DFT results

RbCl$_{4}$F [C2/c, no. 15] by r²SCAN+rVV10 => electron mass (at 32° from [101]) 0.58 m_e, electron mass (along b) 2.5 m_e, electron mass (at 10° from [10−1]) 10 m_e
Na$_{3}$In$_{2}$(PO$_{4}$)$_{3}$ [C2/c, no. 15] by DFT (r2SCAN) => electron mass (at 5° from c) 0.44 m_e, electron mass (along b) 0.45 m_e, electron mass (at 5° from the normal to the bc plane) 0.55 m_e